Computed values

Crystal	Space group	Method	Result
Y5RuGe2	Pnma	r2SCAN	quadrupole coupling size (Ge) 23.2 MHz; highest NQR line (Ge) 3.82 MHz
Li2MgSbS4	Imma	r2SCAN	quadrupole coupling size (Sb) 117 MHz; highest NQR line (Sb) 34.4 MHz